Computed values

compound  system  method  remark  result
splitting of HCOOH* into HCO* and OH* on the (211) face of iridium with preadsorbed fluorine at 12.8 × 10¹⁴ cm⁻²  A = 1.09 nm²  harmonic transition-state theory on rev-vdW-DF2  this method missed its lab check on clean surfaces' barriers; the layer rearranges into a higher form than its reference, and a lower one may exist; the barrier may be too high, as the path starts above the reactants' lowest state  log10 of the reverse rate coefficient in s⁻¹ per surface site at 300 °C, for unit coverages of the reacting species 5.5
dissociation of Mo(NH3)(CO)5* into Mo(CO)5* and NH3* on Mo/N-terminated β-Mo2N(001)  -  harmonic transition-state theory on rev-vdW-DF2  this method missed its lab check on barriers; the program warned about an electronic state; only an estimate, as no saddle converged; further bonds break past the saddle  log10 of the reverse rate coefficient in s⁻¹ per surface site at 300 °C, for unit coverages of the reacting species -4.1
SiH2I2* dissociation to SiH2I* and I* on CH3CH(CH3)O-precovered (4.4 nm⁻²), Si-terminated C54-TiSi2(111)  A = 1.36 nm²  harmonic transition-state theory on rev-vdW-DF2  this method missed its lab check on clean surfaces' barriers; the surface itself rearranges; the layer rearranges into a higher form than its reference, and a lower one may exist; the layer has a lower arrangement that the search missed; counts from the reactant's rearranged layer; the top may be too high, as its layer is in a higher form than the reactant's; the search may have missed a lower arrangement of the layer; getting through the layer probably has a higher barrier; no saddle, and the path may rise further  log10 of the reverse rate coefficient in s⁻¹ per surface site at 300 °C, for unit coverages of the reacting species 2.5
surface reaction SiH2I2* → SiH2I* + I* over PtSi(011), Si-terminated, axes b < a < c, with a preadsorbed Pt density of 17.7 per nm²  A = 1.58 nm²  harmonic transition-state theory on optB88-vdW//rev-vdW-DF2  the same calculation in rev-vdW-DF2 missed its lab check on clean surfaces' barriers; the surface itself rearranges; an adsorbed state may be short-lived; the saddle is mainly another motion than the bond's breaking; further bonds break past the saddle  log10 of the reverse rate coefficient in s⁻¹ per surface site at 300 °C, for unit coverages of the reacting species -0.7
surface reaction RuF5(ads) + AlH3(ads) → AlH3F(ads) + RuF4(ads) on Al/Ru-terminated RuAl(110)  -  harmonic transition-state theory on optB88-vdW//rev-vdW-DF2  the same calculation in rev-vdW-DF2 missed its lab check on barriers  log10 of the reverse rate coefficient in s⁻¹ per surface site at 300 °C, for unit coverages of the reacting species -0.3
the reaction Ru(cymene)(tmm)* → Ru(cyclo[C(CH(CH3)2)CHCHC(CH2)CHCH])(tmm)* + H* on Ru(0001)  cymene: p-cymene, tmm: trimethylenemethane  harmonic transition-state theory on RPBE//rev-vdW-DF2  an adsorbate's ring lies on the surface, and has nearly left its metal  log10 of the reverse rate coefficient in s⁻¹ per surface site at 300 °C, for unit coverages of the reacting species -10.6
the reaction SiH4* + F* → SiH3* + HF* on Mo(321) precovered with 10.8 F per nm²  1.11 nm² cell  harmonic transition-state theory on rev-vdW-DF2  this method missed its lab check on clean surfaces' barriers; the layer rearranges into a higher form than its reference, and a lower one may exist  log10 of the reverse rate coefficient in s⁻¹ per surface site at 300 °C, for unit coverages of the reacting species 3.9
reaction SiH3Cl* → SiH2Cl* + H* on Si-terminated CoSi2(111) precovered with 2.7 Me-amd per nm²  1.49 nm² cell, Me-amd: N,N'-dimethylacetamidinate  harmonic transition-state theory on rev-vdW-DF2  this method missed its lab check on clean surfaces' barriers; the layer rearranges into a lower form than its reference; the layer has a lower arrangement that the search missed; DFT didn't follow the whole path  log10 of the reverse rate coefficient in s⁻¹ per surface site at 300 °C, for unit coverages of the reacting species 0.3
reaction H2O* + O* → 2 OH* on Al/Co-terminated CoAl(110) precovered with 6.6 AlCl per nm²  A = 0.91 nm²  harmonic transition-state theory on rev-vdW-DF2  this method missed its lab check on clean surfaces' barriers  log10 of the reverse rate coefficient in s⁻¹ per surface site at 300 °C, for unit coverages of the reacting species 8.8
elementary step cyclo[CH(SiI2)CHCHCHCH]* → cyclo[CH(SiI)CHCHCHCH]* + I* on NiSi(010) with mixed Ni/Si termination (lattice setting b < a < c)  -  harmonic transition-state theory on r²SCAN+rVV10//rev-vdW-DF2  the same calculation in rev-vdW-DF2 missed its lab check on barriers  log10 of the reverse rate coefficient in s⁻¹ per surface site at 300 °C, for unit coverages of the reacting species 7.7
transfer of the cyclo[C(CHCH3)CHCHCHCH] ligand from Rh(cyclo[C(CHCH3)CHCHCHCH])(chd)* to the Rh(100) surface, leaving Rh(chd)*  chd: 1,3-cyclohexadiene  harmonic transition-state theory on RPBE//rev-vdW-DF2  the barrier may be far too high, as the path may not begin at the reactant's lowest pose; the path may not begin at the reactant's pose; DFT didn't follow the whole path  log10 of the reverse rate coefficient in s⁻¹ per surface site at 300 °C, for unit coverages of the reacting species 6.2
reaction Hf(N(CH3)2)3(Cp)* → Hf(cyclo[CCHCHCHCH])(N(CH3)2)3* + H* on Si-terminated HfSi(210) (axes b < c < a)  -  harmonic transition-state theory on optB88-vdW//rev-vdW-DF2  the same calculation in rev-vdW-DF2 missed its lab check on barriers; an adsorbate's ring lies on the surface, and has nearly left its metal  log10 of the reverse rate coefficient in s⁻¹ per surface site at 300 °C, for unit coverages of the reacting species -2.2
the reaction SiH3Cl* → SiH3* + Cl* on Co/Si-terminated CoSi(100) precovered with 0.6 iPr-dad per nm²  1.56 nm² cell, iPr-dad: 1,4-diisopropyl-1,4-diazabutadiene  harmonic transition-state theory on rev-vdW-DF2  this method missed its lab check on clean surfaces' barriers  log10 of the reverse rate coefficient in s⁻¹ per surface site at 300 °C, for unit coverages of the reacting species 7.3; log10 of the reactive sticking probability at 300 °C, assuming no blocking by the layer 0.0
SiH3SiH2* dissociation to SiH3* and SiH2* on the Si-terminated Mo3Si(110) surface at a precoverage of 5.9 O nm⁻²  A = 1.35 nm²  harmonic transition-state theory on rev-vdW-DF2  this method missed its lab check on clean surfaces' barriers; the layer rearranges into a higher form than its reference, and a lower one may exist  log10 of the reverse rate coefficient in s⁻¹ per surface site at 300 °C, for unit coverages of the reacting species 6.6
CH3CH(CH2)CH3* → CH3C(CH2)CH3* + H* on Al-terminated θ-CuAl2(001) with 8.2 N/nm² preadsorbed  A = 1.46 nm²  harmonic transition-state theory on RPBE//rev-vdW-DF2  the surface itself rearranges; the layer rearranges into a higher form than its reference, and a lower one may exist; the layer rearranges into a lower form than its reference; the layer has a lower arrangement that the search missed; the search may have missed a lower arrangement of the layer; may include a further rebuilding of the surface  log10 of the reverse rate coefficient in s⁻¹ per surface site at 300 °C, for unit coverages of the reacting species 5.3
reaction SiHCl3* → SiHCl2* + Cl* on Si-terminated tetragonal MoSi2(112) precovered with 3.6 (Cp) per nm²  A = 1.65 nm²  harmonic transition-state theory on rev-vdW-DF2  this method missed its lab check on clean surfaces' barriers; the layer rearranges into a higher form than its reference, and a lower one may exist; the barrier may be too high, as the path starts above the reactants' lowest state; the search may have missed a lower arrangement of the layer; DFT didn't follow the whole path  log10 of the reverse rate coefficient in s⁻¹ per surface site at 300 °C, for unit coverages of the reacting species -2.5
NiCl2* → NiCl* + Cl* on Al/Ni-terminated NiAl(110) with 3.2 preadsorbed CH3CH(CH2)CH3 per nm²  A = 0.94 nm²  harmonic transition-state theory on RPBE//rev-vdW-DF2  -  log10 of the reverse rate coefficient in s⁻¹ per surface site at 300 °C, for unit coverages of the reacting species 5.8
reaction Co(EtCp)* → Co(cyclo[C(CHCH3)CHCHCHCH])* + H* on Co(0001)  -  harmonic transition-state theory on optB88-vdW//rev-vdW-DF2  the same calculation in rev-vdW-DF2 missed its lab check on barriers; an adsorbate's ring lies on the surface, and has nearly left its metal; the barrier may be too low, as DFT didn't follow the whole path  log10 of the reverse rate coefficient in s⁻¹ per surface site at 300 °C, for unit coverages of the reacting species 6.3
reaction Pt(MeCp)(CH3)3* + O* → Pt(MeCp)(CH2)(CH3)2* + OH* on Pt(111)  -  harmonic transition-state theory on r²SCAN+rVV10//rev-vdW-DF2  the same calculation in rev-vdW-DF2 missed its lab check on barriers; an adsorbate's ring lies on the surface, and has nearly left its metal  log10 of the reverse rate coefficient in s⁻¹ per surface site at 300 °C, for unit coverages of the reacting species -13.5
the reaction CH2CHCH2* → CH2CHCH* + H* on Si-terminated MnP-type RhSi(011) (axes b < a < c) precovered with 10.1 Si per nm²  1.58 nm² cell  harmonic transition-state theory on rev-vdW-DF2  this method missed its lab check on clean surfaces' barriers; the surface itself rearranges; the search may have missed a lower arrangement of the layer  log10 of the reverse rate coefficient in s⁻¹ per surface site at 300 °C, for unit coverages of the reacting species -4.9
Al(CH3)3* → Al(CH3)2* + CH3* on the (111) face of Al3Sc, Al/Sc-terminated, with 2.5 acac nm⁻² preadsorbed  2.03 nm² cell, acac: acetylacetonate  harmonic transition-state theory on RPBE//rev-vdW-DF2  the layer rearranges into a higher form than its reference, and a lower one may exist  log10 of the reverse rate coefficient in s⁻¹ per surface site at 300 °C, for unit coverages of the reacting species 1.3; log10 of the reactive sticking probability at 300 °C, assuming no blocking by the layer -15.3
the reaction C2H2* → CHC* + H* on Ru/Si-terminated CsCl-type RuSi(110) precovered with 14.4 Si per nm²  0.97 nm² cell  harmonic transition-state theory on rev-vdW-DF2  this method missed its lab check on clean surfaces' barriers; an adsorbed state may be short-lived; the surface itself rearranges; the barrier may be too high, as the path starts above the reactants' lowest state; the barrier may be too low, as DFT didn't follow the whole path  log10 of the reverse rate coefficient in s⁻¹ per surface site at 300 °C, for unit coverages of the reacting species 4.1
surface reaction CH4* → CH3* + H* over IrSi(011), Si-terminated, axes b < a < c, with a preadsorbed F density of 10.2 per nm²  A = 1.57 nm²  harmonic transition-state theory on rev-vdW-DF2  this method missed its lab check on clean surfaces' barriers; the surface itself rearranges; the layer rearranges into a lower form than its reference; an adsorbed state may be short-lived; the layer has a lower arrangement that the search missed; the search may have missed a lower arrangement of the layer; may include a further rebuilding of the surface; the products may have a lower form, or attract; may be too fast, as any rise to the separated fragments isn't counted; a reactant or product has no intact minimum  log10 of the reverse rate coefficient in s⁻¹ per surface site at 300 °C, for unit coverages of the reacting species 10.1